DFT results

Formula, System, Functional, Remark, Result
dissociation of [Zr(OH)3(H2O)3]⁺ into [Zr(OH)4(H2O)2] and H⁺ in aqueous solution, -, r2SCAN-D4/SMD//B3LYP-D4 with no outer waters and a literature proton hydration energy, the same calculation in ωB97M-V/SMD missed its lab check; the method's mean absolute error on like measurements is 4.0 log units, pKa at 25 °C 4.5
"amorphous SiO2 of ordinary density, built by bond switching", "one CH4 molecule, at one cell's bottleneck, in a ring of 7 Si and 7 O atoms, centred 2.29 Å from the nearest atom of the undisturbed glass, closest contact H to O 2.18 Å", r2SCAN+rVV10, the glass is a bond-switching model, length of the hop over the barrier 5.2 Å; largest net move of an atom of the glass in the hop over the barrier 0.3 Å; barrier of that single hop from its shallower side (at coarser settings) 1.11 eV; barrier of that single hop from its deeper side (at coarser settings) 1.58 eV
dissociative ionization of gas-phase BH3(PH3) by electron impact to give BH2(PH3)⁺ + H + 2e⁻, -, r2SCAN-D4//ωB97X-D3(BJ), not checked against measurements, thermochemical threshold energy at 0 K 10.66 eV
Al(dmap)I2 adsorbed on Al/Ni-terminated NiAl(110), dmap: 1-dimethylamino-2-propoxide, rev-vdW-DF2, "this method missed its lab check; a bond is so stretched that an adsorbate may be little more than its pieces; some starts fell apart, so it may be short-lived", "adsorption energy (negative if bound) -1.75 eV; formation energy (against Al(s), CH4(g), H2O(g), NH3(g), HI(g) and H2(g)) -0.97 eV"